Computed values

Calculations on ordered Sr0.25Ca0.75Se [Imma, no. 74] with DFT (LDA) (remark: doubtful: it includes the strain energy of another functional's geometry) yield a ΔE_f of -2.19 eV atom⁻¹. With PET-MAD-S 1.6 (machine-learned potential), we obtain for K2TeBr4 [I4/mmm, no. 139] a ΔE_f of -1.40 eV atom⁻¹. With SevenNet-0 (machine-learned potential), we obtain for Ca4Mg4SiGe3 [I4mm, no. 107] a ΔE_f of -0.54 eV atom⁻¹. Calculations on In2Al3P3As2 [Cm, no. 8] with SG4 yield a ΔE_f of -0.32 eV atom⁻¹.